Computed values

LDA gives Sn2SiGeS4Se4 (#2) (remark: doubtful: it includes the strain energy of another functional's geometry) an energy of mixing from SnGeS2Se2 and SnSiS2Se2 in the C2/m structure of -2.290 meV/atom.